At the HSE06 at r2SCAN's lattice level, a Ca_Ga-Si_Ga pair in wurtzite GaN (charge 0, C1 symmetry, local vibrational mode: the 3rd highest of 9, mainly a stretch of N-Si) (remark: may lie within the host's longitudinal optical band) shows a ν_harm of 772 1/cm.
According to harmonic transition-state theory on r2SCAN+rVV10//rev-vdW-DF2, SiH4* + F* ⟶ SiH3* + HF* over the Si-terminated C54-phase TiSi2(111) slab precovered with 15.4 F atoms per nm² (supercell area of 1.36 nm²) (remark: the same calculation in rev-vdW-DF2 missed its lab check on clean surfaces' barriers; the surface itself rearranges; the layer rearranges into a lower form than its reference; the layer has a lower arrangement that the search missed; may include a further rebuilding of the surface; the products may have a lower form, or attract; a lower path may have been missed; may be too fast, as any rise to the separated fragments isn't counted) has a log10(k_rev/s⁻¹) at 300 °C, per site at unit coverages of 13.1.
According to ωB97X-D3(BJ), gaseous HfCl3(hmds)⁻ (doublet, anion of: (bis(trimethylsilyl)amido)trichlorohafnium) has a Hirshfeld charge on Hf of 0.44 e, a net charge on each Cl atom from Hirshfeld population analysis of -0.32 e, a Hirshfeld charge on the hexamethyldisilazide ligand of -0.48 e, an unpaired spin population on hafnium from Hirshfeld analysis of 0.76, a Hirshfeld atomic spin population of each Cl of 0.03 and a Hirshfeld spin population on the bis(trimethylsilyl)amido ligand of 0.13.
At the r2SCAN level, an O atom (bonded to 2 In and 2 Zn at 2.02 to 2.17 Å) in a-InZnO (In:Zn = 1:1) (quenched, defect-free, sample ID 5) (remark: such values missed their lab check; a learned potential made the glass) shows a ¹⁷O quadrupole coupling constant (C_Q) of 2.10 MHz and an asymmetry parameter η of the electric field gradient tensor of 0.57.
According to DD-r2SCAN, a C_Si-F_i pair in c-Si (total magnetization (μB): 0 for q = +1, 1 for q = 0) (remark: one charge is never the lowest (negative U); such values missed their lab check) has a ΔE_rel at q = +1, initial geometry q = 0 of 0.24 eV, a mean number of phonons emitted (Huang–Rhys factor) on relaxing in charge state +1 from the charge 0 geometry of 7.1, an effective vibrational energy ħΩ of the charge +1 state along the +1/0 configuration coordinate of 34 meV, an effective vibrational energy ħΩ of the charge 0 state along the +1/0 configuration coordinate of 24 meV and a FWHM at 0 K of the luminescence from hole capture by a centre of charge 0 of 0.22 eV.
According to LAK on r2SCAN geometries, an O atom (bonded to 3 Ga; 3.64 Å from the defect) at interstitial H (charge -1; as a hydroxyl; nearest metals Ga at 2.2 Å, Ga at 2.3 Å, In at 2.7 Å, Ga at 3.3 Å and Ga at 3.6 Å) in a-InGaO (In:Ga = 1:5) (remark: such values missed their lab check; a learned potential made the glass; the structure isn't a minimum in HSE06; it may ionize in a larger cell; metals trap two of the electrons, and in HSE06 such forms are almost never as stable as charge +1) has a ¹⁷O quadrupole coupling constant (C_Q) of 5.48 MHz.
At the BEEF-vdW on rescaled rev-vdW-DF2 geometries level, Zr-doped stepped Ru(10-15) (one dopant atom on the Ru site 2.3 Å below the surface) (remark: the same calculation in rev-vdW-DF2 missed its lab check on pure metals) shows a substitutional formation energy E_form (Zr supplied by solid zirconium, Ru removed to solid ruthenium) of -0.89 eV and an energy of the impurity at this site relative to the same kind of site 3.9 Å deep (negative means more stable here) of -0.22 eV.
According to r2SCAN with HSE06 band edges, Mn_Zr in ordered Hf0.5Zr0.5O2 (space group Cmmm) (each chemical potential set to the energy per atom of the pure element) (remark: not checked against measurements) has a formation energy (EF = Eg/2) of 5.58 eV and a defect charge state q (EF at midgap) of -1 e.
At the r2SCAN level, vacancy-assisted diffusion of substitutional F on O sites in rhombohedral LaAlO3 (path: the lowest for long-range travel, charge +3) (remark: rough, as the host's stress is far from linear; the pair may not be bound; a rival form or path lies close; an unconfirmed saddle; not checked against measurements) shows a lowest principal value of the elastic dipole difference, saddle point minus orientation-averaged ground state (positive = expansive) of 4.0 eV, a middle eigenvalue of ΔP = P_saddle − ⟨P_ground state⟩, with ⟨ ⟩ the average over orientations (positive for lattice expansion) of 6.1 eV and a largest eigenvalue of ΔPij = Pij(saddle) − ⟨Pij(ground state)⟩ averaged over orientations (positive for lattice expansion) of 8.4 eV.
According to HSE06, a S_C-Si_C pair in diamond (C) (charge -1, spin 1/2, about Cs symmetry, nucleus: S with 3 C at 1.72 to 1.97 Å and 1 Si at 1.93 Å, part of the defect, 1.97 Å from the atom with the most spin) (remark: the isotropic part lacks core polarization) has an A_iso(³³S) of 154 MHz and a b(³³S) [A∥ = a + 2b] of 24.3 MHz.
According to r2SCAN, C_i in Zr (space group P6_3/mmc) (C at its preferred site, with 6 Zr in its coordination shell) (remark: rough, from a coarse k-mesh) has a defect relaxation volume of 7.7 Å3.
According to r2SCAN+rVV10//rev-vdW-DF2, the reaction Al(N(CH3)2)(CH3)* → Al(N(CH3)2)* + CH3* on Al-terminated D023-ZrAl3(110) (remark: this method puts whole depositions too far uphill) has a reaction energy with each species adsorbed separately of 0.68 eV.
According to PBEsol on HSE06 geometries, Sn on Hf's site next to interstitial O in monoclinic HfO2 (space group P21/c) (charge +1, spin 1/2, about C1 symmetry, nucleus: O with 1 Sn at 2.03 Å, 2 Hf at 2.08 to 2.13 Å and 1 O at 2.32 Å, 2.32 Å from the atom with the most spin) has an isotropic part of the ¹⁷O hyperfine tensor of -10.2 MHz, an anisotropic ¹⁷O hyperfine coupling constant b (A∥ = a + 2b) of -14.3 MHz, a ¹⁷O NQCC of -3.81 MHz and a spin density integrated over the atom's Voronoi cell of 0.088 electrons.
At the r2SCAN level, a Cd_Ga-V_P pair in zincblende GaP (defect charge of 0) (remark: such values missed their lab check, which had only other elements; one k-point can split like atoms by about 0.3 eV) shows an initial-state chemical shift of the Ga 2p binding energy with respect to the defect-free host, averaged over 2 atoms located 2.6 Å from the center of the defect of 0.65 eV, an initial-state ΔBE(Ga 2p) vs. defect-free crystal (single atom at r = 2.8 Å from defect center) of 0.76 eV, an initial-state P 2p ΔBE referenced to the defect-free host (1 atom, distance to defect center 3.2 Å, algebraic minimum over 2 nonequivalent sites at that distance) of -0.42 eV, a mean P 2p BE shift vs. defect-free bulk in the initial-state approximation (2 atoms 3.2 Å from the defect centre, higher-valued of 2 groups at this distance) of -0.36 eV, an initial-state ΔEB(P 2p) w.r.t. perfect crystal (avg. of 4 atoms at r = 3.9 Å from defect center, lower-valued of 2 site types at this r) of 0.07 eV and a mean P 2p BE shift vs. defect-free bulk in the initial-state approximation (2 atoms 3.9 Å from the defect centre, higher-valued of 2 groups at this distance) of 0.14 eV.
At the PW6B95-D3(BJ)//ωB97X-D3(BJ) level, the gas-phase ligand exchange Mo(CH2CHCH2)4 + BH3 → MoH(CH2CHCH2)3 + BH2CH2CHCH2 (remark: not checked against measurements) shows a 298 K enthalpy of the transition structure for elementary step 1 of 2 on the singlet PES relative to infinitely separated reactants of 42.8 kJ mol⁻¹.
At the r2SCAN with half a core hole level, an O atom (neighbours Ga at 1.88 Å (which has 5 O), In at 2.03 Å (4 O), In at 2.28 Å (6 O), In at 2.31 Å (6 O); 3.87 Å from the defect) at an O vacancy (charge +2; the missing O was bonded to 2 In and 1 Ga; nearest metals Ga at 2.0 Å, In at 2.0 Å, In at 2.5 Å, In at 3.4 Å and In at 3.4 Å) in a-InGaO (In:Ga = 2:1) (broadened by 1 eV, energy scale aligned to the experimental peak of ZnO) (remark: such values missed their lab check; a learned potential made the glass) shows an oxygen K-edge XAS onset (0.25 Mb cross-section threshold) of 531.57 eV, an intensity-weighted mean energy of the O K-edge absorption (528–548 eV) of 538.87 eV, a X-ray absorption peak energy Ep (O K edge, 1st of 3 peaks) of 534.2 eV, an E_peak (O K-edge XAS, 2nd of 3 peaks) of 538.2 eV and an energy position of peak 3 of 3 in the O K-edge absorption spectrum of 541.7 eV.